Calculated properties

Within r2SCAN+rVV10, Bi2ZnSe4 (C2/m) is found to have an electron density-of-states effective mass of 0.45 m_e, an electron effective density of states (Nc) at 300 K of 7.6e+18 cm⁻³, an E_CB2 − E_CB1 of 0.06 eV, a hole mass of 0.82 m_e, a valence band DOS mass of 1.6 m_e and an effective density of states for holes at T = 300 K of 5.3e+19 cm⁻³. C5H13NO (P2_12_12_1, no. 19) was studied in r2SCAN+rVV10, where its electron density-of-states effective mass equals 4.9 m_e, its electron effective density of states (Nc) at 300 K equals 2.7e+20 cm⁻³, its E_CB2 − E_CB1 equals 0.00 eV, its hole mass equals 19 m_e, its valence band DOS mass equals 19 m_e and its effective density of states for holes at T = 300 K equals 2.1e+21 cm⁻³. Within r2SCAN+U, Li4CoF7 (Imm2, no. 44) is found to have an electron density-of-states effective mass of 25 m_e, an electron effective density of states (Nc) at 300 K of 3.2e+21 cm⁻³, an energy separation to the next conduction band of the same spin of 0.18 eV, a hole mass of 28 m_e, a valence band DOS mass of 14 m_e and an effective density of states for holes at T = 300 K of 1.4e+21 cm⁻³. Within r2SCAN+rVV10, Y3InSe6 (Cmc2_1, no. 36) is found to have an electron density-of-states effective mass of 2.1 m_e, an electron effective density of states (Nc) at 300 K of 7.6e+19 cm⁻³, an E_CB2 − E_CB1 of 0.00 eV, a hole mass of 0.59 m_e, a valence band DOS mass of 1.3 m_e and an effective density of states for holes at T = 300 K of 3.8e+19 cm⁻³. Within DFT-r2SCAN, AgCrZrS4 (Imma, no. 74) is found to have an electron density-of-states effective mass of 0.56 m_e, an electron effective density of states (Nc) at 300 K of 1.1e+19 cm⁻³, an energy separation to the next conduction band of the same spin of 0.02 eV, a hole mass of 0.99 m_e, a valence band DOS mass of 1.3 m_e and an effective density of states for holes at T = 300 K of 3.8e+19 cm⁻³. Within r2SCAN+rVV10, C7H5BrN2 (P2_1/c, no. 14) is found to have an electron density-of-states effective mass of 5.4 m_e, an electron effective density of states (Nc) at 300 K of 3.1e+20 cm⁻³, an E_CB2 − E_CB1 of 0.00 eV, a hole mass of 8.9 m_e, a valence band DOS mass of 8.9 m_e and an effective density of states for holes at T = 300 K of 6.7e+20 cm⁻³. Within DFT-r2SCAN, Sc2S3 (Pnma, no. 62) is found to have an electron density-of-states effective mass of 1.8 m_e, an electron effective density of states (Nc) at 300 K of 6e+19 cm⁻³, an E_CB2 − E_CB1 of 0.00 eV, a hole mass of 0.75 m_e, a valence band DOS mass of 1.0 m_e and an effective density of states for holes at T = 300 K of 2.5e+19 cm⁻³. AuIrS2 (C2/c, no. 15) was studied in DFT-r2SCAN, where its electron density-of-states effective mass equals 0.63 m_e, its electron effective density of states (Nc) at 300 K equals 1.2e+19 cm⁻³, its E_CB2 − E_CB1 equals 0.81 eV, its hole mass equals 0.61 m_e, its valence band DOS mass equals 1.7 m_e and its effective density of states for holes at T = 300 K equals 5.4e+19 cm⁻³.